PET-MAD-S 1.6 (machine-learned potential) run on PtHfS4 (No. 109) (remark: without LO-TO splitting) finished: highest Γ-point phonon frequency = 429 cm^-1
DFT (LDA) run on PbCuDy (No. 216) finished: total magnetic moment per atom = 1.62 Bohr magnetons per atom
PBEsol+SOC run on YCd2Al2 (I4/mmm) finished: volume per atom = 21.1 Å³/atom
DFT-HSE06 run on Fe5Te4 (No. 87) finished: calculated energy gap = 0.00 eV